DFT results

At the r²SCAN ΔSCF on r²SCAN+rVV10 geometries level, a Cl atom (bonded to P; one of 3 alike) of intact adsorbed PCl3 on bare CoSi2(111), ending in a Si-Co-Si trilayer (coverage 0.91 per nm²) (remark: not checked against measurements; at best metastable, as a reacted form is lower) shows a core-level Cl 2p3/2 binding-energy shift (relative to Cl bonded to P in gaseous PCl3, after adding the adsorbate-free surface's work function) of -2.09 eV, an initial-state part of the Cl 2p3/2 shift (relative to Cl bonded to P in gaseous PCl3, after adding the adsorbate-free surface's work function) of 0.29 eV and a final-state (screening) part of the Cl 2p3/2 shift (relative to Cl bonded to P in gaseous PCl3, after adding the adsorbate-free surface's work function) of -2.38 eV.